Within PET-MAD-S 1.6 (machine-learned potential), Lu4Te3S3 in Pm, monoclinic is found to have an elastic Debye temperature θD of 162.6 K.
YAgGa in P63/mmc, hexagonal was studied in PBEsol, where its elastic Debye temperature θD equals 310.2 K.
Within PBEsol, K2HgSiSe4 in I-42m, tetragonal is found to have an elastic Debye temperature θD of 169.6 K.
Within PBEsol, Al6P3AsSb2 in P3m1, trigonal is found to have an elastic Debye temperature θD of 385.4 K.
BaPtGaSn2 in Imm2, orthorhombic was studied in PBEsol, where its elastic Debye temperature θD equals 202.5 K.
Within SG4, CaSn3Te4 in Pm-3m, cubic is found to have an elastic Debye temperature θD of 215.9 K.
Within PBEsol, Zr5In3 in Cmmm, orthorhombic is found to have an elastic Debye temperature θD of 272.8 K.
Tl2CdGeS4 in I-42m, tetragonal was studied in LDA, where its elastic Debye temperature θD equals 170.5 K.